{"compound": "dissociation of gaseous Ta(NH₂)₄ into Ta(NH₂)₃ and NH₂", "method": "B2GP-PLYP-D3(BJ)//ωB97X-D3(BJ)", "remark": "not checked against measurements", "bond dissociation energy at 0 K [eV]": 3.94}
{"compound": "the gas-phase dissociation (CH2SiH3)2 → SiH3CH2CH2 + SiH3", "system": "parent molecule: 1,4-disilabutane", "method": "B2GP-PLYP-D3(BJ)//ωB97X-D3(BJ)", "remark": "not checked against measurements", "bond dissociation energy at 0 K [eV]": 3.44}
{"compound": "the gas-phase dissociation Mo(O)EtCl → MoEtCl + O", "method": "PBE0-D3(BJ)//ωB97X-D3(BJ)", "remark": "not checked against measurements; a ground state's spin is unsure", "bond dissociation energy at 0 K [eV]": 5.99}
{"compound": "gas-phase bond fission of CFBrI₂ yielding CFBrI + I", "method": "r2SCAN-D4//ωB97X-D3(BJ)", "remark": "not checked against measurements", "bond dissociation energy at 0 K [eV]": 1.65}
{"compound": "gas-phase bond fission of MoHF₂ yielding MoF₂ + H", "method": "PBE0-D3(BJ)//ωB97X-D3(BJ)", "remark": "not checked against measurements", "bond dissociation energy at 0 K [eV]": 2.59}
{"compound": "gas-phase dissociation SnMeF2 → SnF2 + CH3", "method": "PBE0-D3(BJ)//ωB97X-D3(BJ)", "remark": "not checked against measurements", "bond dissociation energy at 0 K [eV]": 0.81}
{"compound": "the gas-phase dissociation RhCl4 → RhCl3 + Cl", "method": "B2GP-PLYP-D3(BJ)//ωB97X-D3(BJ)", "remark": "not checked against measurements; a ground state's spin is unsure", "bond dissociation energy at 0 K [eV]": 2.04}
{"compound": "reaction IrH(g) → Ir(g) + H(g)", "method": "CCSD(T)//ωB97X-D3(BJ)", "remark": "not checked against measurements; includes a large, rough spin-orbit shift", "bond dissociation energy at 0 K [eV]": 3.06}
{"compound": "gas-phase dissociation ZnEt(OSiMe3) → Zn(OSiMe3) + C2H5", "method": "PBE0-D3(BJ)//ωB97X-D3(BJ)", "remark": "not checked against measurements", "bond dissociation energy at 0 K [eV]": 2.89}
{"compound": "gas-phase dissociation Hf(NMe2)(OMe) → Hf(NMe2) + OCH3", "method": "r2SCAN-D4//ωB97X-D3(BJ)", "remark": "not checked against measurements", "bond dissociation energy at 0 K [eV]": 4.85}
{"compound": "dissociation of gaseous Si(GeH₃)Cl₃ into SiCl₃ and GeH₃", "method": "CCSD(T)//ωB97X-D3(BJ)", "remark": "not checked against measurements", "bond dissociation energy at 0 K [eV]": 3.20}
{"compound": "gas-phase dissociation RuEt → Ru + C2H5", "method": "CCSD(T)//ωB97X-D3(BJ)", "remark": "not checked against measurements; a species has a lower, rearranged form; an atom's spin-orbit lowering may be too small", "bond dissociation energy at 0 K [eV]": 2.11}